First-principles data

* cubic Mo [Im-3m], F adatom on the (110) surface, unreconstructed vicinal (5 4 -1) surface, steps along [1-11], terrace width 11.5 Å, one F per 8.1 Å of step length, F at a mid-terrace site coordinated to 2 terrace Mo: DFT (PBEsol) (remark: converged only to about 0.04 eV) work function minus that of the bare surface 0.09 eV